β-Ga2O3 (C2/m), C on O's site next to Mg on Ga's site, charge 0, spin 1/2, on the O site with 3 Ga at a mean 1.91 Å and the Ga site with 6 O at a mean 2.00 Å, about C1 symmetry, nucleus: Ga with 6 O at 1.89 to 2.09 Å, 4.47 Å from the atom with the most spin by DD-PBE0 on HSE06 geometries → ⁶⁹Ga nuclear quadrupole coupling eQV_zz/h -11.3 MHz, integrated spin magnetization in the atom's Voronoi volume 0.002 electrons